Computed values

PET-OMat-S (machine-learned potential) run on Pb₄Si₅Ge₃ in P3m1, trigonal finished: highest zone-center phonon frequency of the computed cell = 337.2 cm^-1, E_mix (ref. PbGe₂ and PbSi₂, both P6̄m2) = 18.64 meV atom⁻¹
PBEsol run on Pt₂GeSi (100) in Pmma, orthorhombic, 4.9 Å film finished: WF = 5.01 eV